Calculated properties

Formula	Symmetry	Method	Remark	Result
KRbCl₂F₁₂	R3̄	DFT (PBEsol)	-	ΔE$_{mix}$ vs. R$\bar{3}$ KClF$_{6}$ and R$\bar{3}$ RbClF$_{6}$ 0.515 meV atom⁻¹
ZnInNO	Pmc21	SCAN+rVV10	doubtful: the gap is so narrow that the bands may be crossed or inverted	calculated E$_{g}$ 0.10 eV